Computed values

Formula & Space group & Method & Result \\
\hline
Li$_{3}$MnV$_{4}$O$_{12}$ & #1 & r2SCAN+U & local magnetic moment on Mn 4.11 Bohr magnetons \\
Sr6PdPt & Amm2 & r2SCAN+rVV10 & absorption cross section per unit volume of a small sphere in water from 400 to 700 nm 45 μm²/μm³; absorption cross section per unit volume of a small sphere in water from 700 to 1350 nm 7.7 μm²/μm³ \\
YMoN$_{3}$ & #26 & r2SCAN & conduction-band effective mass along a 1.1 mₑ; electron effective mass along c 1.3 mₑ; electron effective mass along the b axis 1.4 mₑ \\
Tl2US2Br4 & C2/m & r2SCAN+rVV10 & conduction-band density-of-states effective mass 29 mₑ; effective DOS N$_{c}$ (T = 300 K) 3.8e+21 cm^-3; energy separation to the next conduction band 0.11 eV; hole effective mass m$_{p}$* 3.5 mₑ; m*$_{DOS}$,h 4.8 mₑ; effective density of states in the valence band at 300 K 2.7e+20 cm^-3 \\
Au$_{2}$AgAl & #44 & r2SCAN & principal component of the electric field gradient at the silver site -3.89 ×10²¹ V/m²; Ag quadrupolar asymmetry parameter η$_{Q}$ 0.26; principal component of the electric field gradient at the aluminum site -0.51 ×10²¹ V/m²; Al quadrupolar asymmetry parameter η$_{Q}$ 0.21; size of the Al NMR quadrupolar coupling C$_{Q}$ 1.80 MHz; position of the highest-frequency peak in the aluminum NQR spectrum 0.535 MHz \\
RbFe(SeO$_{3}$)(SeO$_{4}$) & #166 & r2SCAN+U shifted to the HSE06 gap & zero-frequency electronic refractive index 1.79; ε$_{∞}$ 3.22; index of refraction at 589 nm 1.84; long-wavelength birefringence 0.112; birefringence at 589 nm 0.131; V$_{d}$ 22 \\
fluorite-type radium fluoride & - & r2SCAN & electron effective mass m* 0.44 mₑ \\
TiVB$_{4}$ & #71 & r2SCAN & average Ti Bader charge 1.53 e; average V Bader charge 1.30 e; average B Bader charge -0.71 e \\
AgCu$_{2}$PdF$_{8}$ & #12 & r2SCAN+U & ω$_{p}$ 0.92 eV; RMS Fermi velocity 1.27 ×10⁵ m/s; ρ$_{0λ}$ product 78.8 ×10⁻¹⁶ Ω m²; smallest principal plasma frequency 0.20 eV; Drude plasma energy (maximum over directions) 1.46 eV; ρλ along the most favorable axis 33.7 ×10⁻¹⁶ Ω m² \\
CeEr$_{2}$YN$_{4}$ & #10 & r2SCAN & formation energy from the elements -1.9 eV per atom \\
Na$_{3}$LiRuO$_{5}$ & #2 & r2SCAN & average Na Bader charge 0.87 e; average Li Bader charge 0.90 e; average Ru Bader charge 2.22 e; average O Bader charge -1.14 e \\
NiZnSi & P4/nmm & HSE06 & theoretical electronic band gap 0.0 eV \\
Ca$_{2}$Pt$_{2}$In$_{3}$ & #12 & r2SCAN & rigidity modulus 34.4 GPa; Young's modulus 89.9 GPa; Poisson's coefficient ν 0.31; density 8.50 g/cm^3; K 74.1 GPa; A^U 0.74 \\
NiBi4 & P4/nbm & r2SCAN+rVV10 & Ni 3d PDOS at E$_{F}$ (states/eV/Ni atom) 0.55; Bi 6s PDOS at E$_{F}$ (states/eV/Bi atom) 0.042; Bi 6p PDOS at E$_{F}$ (states/eV/Bi atom) 0.41 \\
BaAgScSe$_{3}$ & #11 & r2SCAN+rVV10 shifted to the HSE06 gap & theoretical onset–gap separation (E$_{onset}$ − E$_{gap}$) 0.64 eV; photon energy hν at the 10 per micron onset of direct absorption 2.86 eV; α$_{dir}$(589 nm) 1.1 per μm; theoretical maximum power conversion efficiency of a 0.5 μm thick solar cell from direct absorption 16.6 % \\
BaCdAs$_{2}$O$_{7}$ & #2 & r2SCAN & barium 5p occupation number per atom 5.9; Ba 5p-band center vs. VBM (occupied states) -9.89 eV; cadmium 4d occupation number per atom 9.9; Cd 4d-band center vs. VBM (occupied states) -5.82 eV; arsenic 4s occupation number per atom 0.5; As 4s-band center vs. VBM (occupied states) -8.20 eV \\
Cs$_{2}$TlI$_{5}$ & #107 & r2SCAN+rVV10 & mean Bader atomic volume of cesium 42.4 Å3; mean Bader atomic volume of thallium 24.6 Å3; mean Bader atomic volume of iodine 52.6 Å3 \\
ZrCoZn$_{2}$ & #63 & r2SCAN & size of the Co NMR quadrupolar coupling C$_{Q}$ 37.9 MHz; position of the highest-frequency peak in the cobalt NQR spectrum 8.07 MHz; principal component of the electric field gradient at the zinc site 3.38 ×10²¹ V/m²; Zn quadrupolar asymmetry parameter η$_{Q}$ 0.97; size of the Zn NMR quadrupolar coupling C$_{Q}$ 9.97 MHz; position of the highest-frequency peak in the zinc NQR spectrum 2.65 MHz \\
Fe3Al2Si & P63/mmc & r2SCAN & formation energy from the elements -0.3 eV per atom \\
Sr$_{2}$Ag$_{4}$Ga$_{3}$Ge & #115 & r2SCAN & absorption cross section per unit volume of a small sphere in water from 400 to 700 nm 30 μm²/μm³; absorption cross section per unit volume of a small sphere in water from 700 to 1350 nm 3.7 μm²/μm³ \\
Ca$_{4}$PdPt & #15 & r2SCAN & L* 82; a* (CIELAB colour) -4; CIELAB b* (+ yellow, − blue) 24; C* 24 \\
Sr5SiSb2 & Pnma & r2SCAN+rVV10 & silicon 3p occupation number per atom 4.4; Si 3p-band center vs. VBM (occupied states) -0.51 eV; antimony 5s occupation number per atom 1.8; Sb 5s-band center vs. VBM (occupied states) -8.21 eV; antimony 5p occupation number per atom 4.9; Sb 5p-band center vs. VBM (occupied states) -1.36 eV \\
AgUF6 & P42/mcm & r2SCAN+U & electron effective mass m* 23.00 mₑ \\
Y$_{2}$Ag$_{2}$In & #127 & r2SCAN & Y 4d PDOS at E$_{F}$ (states/eV/Y atom) 1.18; Ag 4d PDOS at E$_{F}$ (states/eV/Ag atom) 0.059; In 5s PDOS at E$_{F}$ (states/eV/In atom) 0.026; In 5p PDOS at E$_{F}$ (states/eV/In atom) 0.53 \\
CaEu2AsCl3 & P4/mmm & HSE06 & theoretical electronic band gap 0.9 eV \\
Y$_{2}$SiO$_{4}$(CO$_{3}$) & #2 & r2SCAN & C–O nearest-neighbor distance 1.28 angstrom; Si–O nearest-neighbor distance 1.61 angstrom; Y–O nearest-neighbor distance 2.25 angstrom \\
C14H16O3S & P-1 & r2SCAN+rVV10 & carbon 2p occupation number per atom 2.8; C 2p-band center vs. VBM (occupied states) -5.05 eV; hydrogen 1s occupation number per atom 0.7; H 1s-band center vs. VBM (occupied states) -5.51 eV; oxygen 2p occupation number per atom 4.5; O 2p-band center vs. VBM (occupied states) -5.18 eV \\
USc₂Rb₃S₆ & C2/m & r2SCAN+rVV10 & energy above hull (E$_{hull}$) 13 meV/atom; crystal binding energy relative to isolated atoms 4.87 eV per atom; density 4.21 g/cm^3; ΔE$_{f}$ with SOC -1.913 eV per atom \\
Sr$_{2}$YGaCr$_{2}$O$_{7}$ & #46 & r2SCAN+U & Ga–O nearest-neighbor distance 1.83 angstrom; Cr–O nearest-neighbor distance 1.96 angstrom; Y–O nearest-neighbor distance 2.30 angstrom; Sr–O nearest-neighbor distance 2.46 angstrom \\
Li$_{4}$CuP$_{6}$O$_{18}$ & #1 & r2SCAN+U & mean atomic spin moment of copper including its induced spin density 1 Bohr magnetons \\
CuAlTeS & #9 & HSE06 & theoretical electronic band gap 2.5 eV \\
Sc6SiS5 & C2/m & r2SCAN & C$_{11}$ 176 GPa; C$_{12}$ 51.4 GPa; C$_{13}$ 66.1 GPa; C$_{22}$ 175 GPa; C$_{23}$ 68.6 GPa; C$_{33}$ 157 GPa \\